{"compound": "C interstitial near the SiO₂/4H-SiC(11-20) interface", "system": "0.8 Å into the amorphous SiO2 from interface 1, bonded to 1 C + 1 O at charge +2, bonded to 1 C + 1 O + 1 Si at charge 0", "method": "DFT-HSE06", "remark": "one site in one model; shallow levels aren't counted", "trap charge state in equilibrium with EF at Ev of 4H-SiC [e]": 2, "equilibrium charge state at EF = EC in 4H-SiC [e]": 0.00}